CaBi₂Se₄ [R-3m, rhombohedral] by r2SCAN+rVV10 → Ca-projected mean phonon frequency 177 cm^-1, Bi-projected mean phonon frequency 76 cm^-1, Se-projected mean phonon frequency 123 cm^-1
vanadium antimonate [P2₁/c, monoclinic], calculated at 300 K by DFT (r2SCAN) → size of cubic forces relative to harmonic forces in per cent for classical thermal motion 13, percent 4-phonon contribution to τ⁻¹ of heat-carrying phonons 2, percentage contribution of tunneling to thermal conductivity 1
CaCr2O4 [Pmmn] by r2SCAN+U → square root of the per-axis mean-square displacement (MSD) of Ca at 0 K 0.046 Å, square root of the per-axis mean-square displacement (MSD) of Cr at 0 K 0.035 Å, square root of the per-axis mean-square displacement (MSD) of O at 0 K 0.051 Å
Rb5SiO4(OH) [C2/m], electrons by HSE06+SOC → thermoelectric power at 900 K and a carrier density of 1e+18 cm⁻³ -534 μV/K, thermoelectric power at 900 K and a carrier density of 1e+19 cm⁻³ -338 μV/K, thermoelectric power at 900 K and a carrier density of 1e+20 cm⁻³ -154 μV/K